First-principles data

[DD-r2SCAN] monoclinic HfO2 [P21/c, No. 14], oxygen–hafnium divacancy (Va_O–Va_Hf), 3-fold Hf-coordinated O site, mean distance 2.08 Å, total magnetic moment 2 μB for q = +2 and 1 μB for q = +1 (remark: the host also self-traps holes; such values missed their lab check): vertical photoionization energy (hole release from charge +2) = 2.64 eV